## Pd6Zn3In in P21/m
r2SCAN results
mean Bader atomic volume of palladium: 16.5 Å3
mean Bader atomic volume of zinc: 11.2 Å3
mean Bader atomic volume of indium: 15.3 Å3

## ScCo4Ge6 in I-42m
r2SCAN results
mean Bader atomic volume of scandium: 11.2 Å3
mean Bader atomic volume of cobalt: 12.4 Å3
mean Bader atomic volume of germanium: 16.6 Å3

## C12H14N4O4Zn in C2/c
r2SCAN+rVV10 results
mean Bader atomic volume of zinc: 8.9 Å3
mean Bader atomic volume of carbon: 8.9 Å3
mean Bader atomic volume of oxygen: 16.7 Å3
mean Bader atomic volume of nitrogen: 11.8 Å3
mean Bader atomic volume of hydrogen: 6.7 Å3

## TaAgS2 in No. 194
r2SCAN results
mean Bader atomic volume of silver: 22.3 Å3
mean Bader atomic volume of tantalum: 13.2 Å3
mean Bader atomic volume of sulfur: 20.1 Å3